When YAuF6 (#148) is calculated with SevenNet-l3i5 (machine-learned potential) (remark: doubtful: it relaxed to a cell whose proportions differ from the given one's by over 8%), the formation energy per atom is -2.45 eV/atom.

When 1T-VSe2 (P-3m1) (+2% uniaxial strain along [0001], other dimensions held) is calculated with rVV10, the computed band-gap energy is 0.00 eV.

When W3Al (#223) is calculated with DFT-r2SCAN, the formation energy per atom is -0.08 eV/atom.

We ran DFT-HSE06 on ilmenite-type ZnSiO3 (#148) (uniaxial strain ∥ [1-100]: -0.75%) and found that its ⟨ε⊥⟩ is 0.223 %.